First-principles data

crystal & system & theory & remark & O 1s XPS binding energy shift (initial-state approximation) referenced to the mean of all O sites in the defect-free film [eV] & defect-induced initial-state shift in the O 1s binding energy of the same atom [eV] \\
\hline
amorphous InGaZnO4 of low density (5.53 g/cm³) & O atom (bonded to 3 In; to 3 In and 1 Zn without the defect; 3.10 Å from the defect) at an O vacancy holding one H (charge -1; as H on metal; the missing O was bonded to 1 In and 2 Zn; nearest metals Zn at 1.2 Å, In at 1.9 Å, Zn at 2.1 Å, Ga at 3.1 Å and Zn at 3.7 Å) & r2SCAN meta-GGA & not checked against measurements; a learned potential made the glass; metals trap two of the electrons, and in HSE06 such forms are almost never as stable as charge +1; includes a lasting rearrangement of the glass; without the cell's charged background, about 0.2 eV higher per unit of positive charge; with the core hole its sign may differ & -0.38 & -0.65 \\